Computed values

* ScTiCu$_4$In$_2$ (space group P4/mmm), P4/mmm order with 100% unlike pairs: r²SCAN lattice parameter a 4.430 Å, c-axis lattice parameter 6.320 Å, density 7.720 g/cm3, mean nearest-neighbour distance 2.701 Å
* LaNi$_2$Ge (space group Cmcm): HSEsol calculated band-gap energy 0.00 eV